Calculations on CH3OH adsorbed on Mo(110) precovered with 8.9 Cl per nm² (1.12 nm² cell) with optB88-vdW//rev-vdW-DF2 (remark: the same calculation in rev-vdW-DF2 missed its lab check on clean surfaces) yield an adsorption energy (negative if bound) of -0.26 eV. With r2SCAN+rVV10//rev-vdW-DF2, we obtain for the Ta(CH<sub>3</sub>)<sub>3</sub>Cl<sub>2</sub> adsorbate on the Si termination of TaSi<sub>2</sub>(10-12) with an existing CH<sub>3</sub> adlayer (6.5 CH<sub>3</sub> nm⁻²) (slab area 1.53 × 10⁻¹⁴ cm² per cell) (remark: the same calculation in rev-vdW-DF2 missed its lab check on clean surfaces; the surface itself rearranges) an adsorption energy (negative if bound) of -0.58 eV. Calculations on dicobalt hexacarbonyl tert-butylacetylene adsorbed on bare hexagonal La2O3(0001) (coverage 0.83 per nm², intact) with ωB97M-V//r2SCAN+rVV10 (remark: not checked against measurements) yield an adsorption energy (negative if bound) of -1.43 eV. Calculations on BCl<sub>3</sub> adsorbed on a bare InAs(110) slab (associative (non-dissociative) adsorption at 0.64 nm⁻²) with ωB97M-V//r2SCAN+rVV10 (remark: the same calculation in r2SCAN+rVV10 missed its lab check) yield an adsorption energy (negative if bound) of -1.15 eV. With RPBE-D3//r2SCAN+rVV10, we obtain for the SiH<sub>3</sub>(NiPr<sub>2</sub>) + chlorinated monoclinic HfO<sub>2</sub>(-111) system with 2.3 terminal and 6.9 bridging Cl per nm² (associative (non-dissociative) adsorption at 0.76 nm⁻²) (remark: not checked against measurements) an adsorption energy (negative if bound) of -0.51 eV. Calculations on SiH(NMe2)3 adsorbed on Si0.5Ge0.5(100)-(2×1), with one Cl on each dimer atom (coverage 0.82 per nm², intact) with rev-vdW-DF2//r2SCAN+rVV10 (remark: not checked against measurements; the gap nearly closes, so it's sensitive to the cell and method; one random arrangement of the alloy) yield an adsorption energy (negative if bound) of -0.47 eV. Calculations on CH3 adsorbed on Al/Sc-terminated Al3Sc(111) precovered with 2.5 (MeCp) per nm² (slab area 2.03 × 10⁻¹⁴ cm² per cell) with RPBE//rev-vdW-DF2 (remark: the same calculation in rev-vdW-DF2 missed its lab check on clean surfaces; the surface itself rearranges; may include a further rebuilding of the surface) yield an adsorption energy (negative if bound) of -1.20 eV. Calculations on Rh(CH<sub>2</sub>CHCH<sub>2</sub>)(CO)<sub>2</sub> adsorbed on (110)-oriented RhAl with Al/Rh termination after predeposition of 15.8 Rh atoms/nm² (slab area 1.01 × 10⁻¹⁴ cm² per cell) with rev-vdW-DF2 (remark: this method missed its lab check on clean surfaces; it may split as it lands) yield an adsorption energy (negative if bound) of -3.73 eV and a change in adsorption energy from the clean surface (positive if weaker) of -0.78 eV. Calculations on Si(100)-(2×1) with one OH and one H on each dimer (OH all on the same side of the row) and adsorbed CF (associative (non-dissociative) adsorption at 0.85 nm⁻²) with r2SCAN+rVV10 (remark: not checked against measurements; the surface is metastable, as it has a lower form; at best metastable, as a reacted form is lower in r2SCAN+rVV10) yield an adsorption energy (negative if bound) of -1.12 eV. Calculations on O2 adsorbed on Pt(111), with a quarter layer of O in fcc hollows (2×2) (coverage 0.94 per nm², intact) with r2SCAN+rVV10 (remark: not checked against measurements) yield an adsorption energy (negative if bound) of -0.39 eV. With vdW-DF2, we obtain for (2,4-dimethylpentadienyl)(ethylcyclopentadienyl)ruthenium adsorbed on bare β-Mo2N(001) (associative (non-dissociative) adsorption at 0.69 nm⁻²) (remark: the same calculation in r2SCAN+rVV10 missed its lab check; partly dissociated, with a bond stretched by over 18%; the surface is metastable, as it has a lower form) an adsorption energy (negative if bound) of -2.47 eV. With rev-vdW-DF2, we obtain for B<sub>2</sub>H<sub>6</sub>/θ-TaN(0001) with a full monolayer of NH on the next-layer N positions (associative (non-dissociative) adsorption at 1.12 nm⁻²) (remark: not checked against measurements; an idealized termination) an adsorption energy (negative if bound) of -0.28 eV. Calculations on Co(tmeda)Cl2 adsorbed on Si-terminated CoSi2(111) precovered with 8.1 Cl per nm² (1.49 nm² cell, tmeda: tetramethylethylenediamine) with rev-vdW-DF2 (remark: this method missed its lab check on clean surfaces; the surface itself rearranges) yield an adsorption energy (negative if bound) of -0.98 eV. Calculations on iPrOH adsorbed on GaN(0001), with OH on three in four of the top Ga atoms and H2O on the rest (associative (non-dissociative) adsorption at 0.95 nm⁻²) with ωB97M-V//r2SCAN+rVV10 (remark: not checked against measurements; the slab has an unscreened polarization field; the surface is metastable, as it has a lower form) yield an adsorption energy (negative if bound) of -0.82 eV. With r2SCAN+rVV10//rev-vdW-DF2, we obtain for SiH<sub>2</sub>Cl<sub>2</sub> on Si-terminated tetragonal WSi<sub>2</sub>(112) in the presence of preadsorbed chlorine (8.0 × 10¹⁴ atoms/cm²) (slab area 1.24 × 10⁻¹⁴ cm² per cell) (remark: the same calculation in rev-vdW-DF2 missed its lab check on clean surfaces; the surface itself rearranges; the layer rearranges into a lower form than its reference; the layer has a lower arrangement that the search missed; may include a further rebuilding of the surface) an adsorption energy (negative if bound) of -0.34 eV and a change in adsorption energy from the clean surface (positive if weaker) of 0.05 eV. Calculations on MeOH adsorbed on Ge(111), with one Cl on each top Ge atom (associative (non-dissociative) adsorption at 0.80 nm⁻²) with r2SCAN+rVV10 (remark: not checked against measurements) yield an adsorption energy (negative if bound) of -0.22 eV. With optB88-vdW//rev-vdW-DF2, we obtain for Co(iPr-dad)2 adsorbed on Co/Si-terminated CoSi(100) precovered with 5.1 Cl per nm² (1.56 nm² cell, iPr-dad: 1,4-diisopropyl-1,4-diazabutadiene) (remark: the same calculation in rev-vdW-DF2 missed its lab check on clean surfaces) an adsorption energy (negative if bound) of -2.28 eV. With HSE06-D3//r2SCAN+rVV10, we obtain for pyridine adsorbed on GaAs(110), with one OH on each top Ga and one H on each top As (coverage 0.74 per nm², intact) (remark: not checked against measurements; the surface is metastable, as it has a lower form) an adsorption energy (negative if bound) of -0.77 eV. With ωB97M-V//r2SCAN+rVV10, we obtain for Zr(NMe2)4 adsorbed on hydroxylated bixbyite In2O3(111), with 3.4 bridging OH per nm² (associative (non-dissociative) adsorption at 0.56 nm⁻²) (remark: not checked against measurements; at best metastable, as a reacted form is lower in r2SCAN+rVV10; a bond of the surface opens) an adsorption energy (negative if bound) of -2.46 eV. Calculations on N adsorbed on a freestanding MoSe<sub>2</sub> monolayer (coverage of 0.66 × 10¹⁴ cm⁻²) with r2SCAN+rVV10 (remark: not checked against measurements; at best metastable, as a reacted form is lower in r2SCAN+rVV10) yield an adsorption energy (negative if bound) of -1.88 eV and an adsorption energy (against half a free N2 molecule) of 2.91 eV. With optB88-vdW//rev-vdW-DF2, we obtain for I-precovered (5.1 atoms/nm²), Si-terminated C54-TiSi<sub>2</sub>(111) with adsorbed Si<sub>2</sub>Cl<sub>6</sub> (slab area 1.36 × 10⁻¹⁴ cm² per cell) (remark: the same calculation in rev-vdW-DF2 missed its lab check on clean surfaces) an adsorption energy (negative if bound) of -0.68 eV and a change in adsorption energy from the clean surface (positive if weaker) of -0.04 eV. With rev-vdW-DF2, we obtain for Al(CH3CH(CH2)CH3)3 adsorbed on Al-terminated RuAl(100) precovered with 13.6 O per nm² (1.61 nm² cell) (remark: this method missed its lab check on clean surfaces; the surface itself rearranges; the layer rearranges into a lower form than its reference; an adsorbed state may be short-lived; the search may have missed a lower arrangement of the layer; may include a further rebuilding of the surface) an adsorption energy (negative if bound) of -1.56 eV. With optB88-vdW//rev-vdW-DF2, we obtain for CH<sub>4</sub> adsorbed on the Al-terminated Ni<sub>2</sub>Al<sub>3</sub>(10-11) surface (remark: the same calculation in rev-vdW-DF2 missed its lab check) an adsorption energy (negative if bound) of -0.16 eV. Calculations on H<sub>2</sub> adsorbed on Si-terminated PtSi(011) (axes b < a < c) precovered with 6.3 Cl per nm² (slab area 1.58 × 10⁻¹⁴ cm² per cell) with optB88-vdW//rev-vdW-DF2 (remark: the same calculation in rev-vdW-DF2 missed its lab check on clean surfaces) yield an adsorption energy (negative if bound) of -0.07 eV.